Computed values

According to B3LYP, gallium(III) nitride (GaN) has a calculated band gap of 3.39 eV. Measurements on it find a band gap of 3.4 eV (wurtzite, at Γ). At the revPBE level, inverse Heusler CoFe₂Ga shows a net magnetic moment of 1.39 μB/atom. When CoFe2Ga (L2_1, Fm-3m) is measured, the saturation moment per atom is 1.27 μB.